Calculated properties

Y2S2Te (space group P-3m1) | DD-PBE0 | computed smallest direct gap: 2.761 eV
TiRh (space group Cmcm), in the VRh lattice | HSEsol | computed band gap: 0.00 eV [experiment: unstrained TiRh (phase not stated): band gap 0 eV (a metal, no gap)]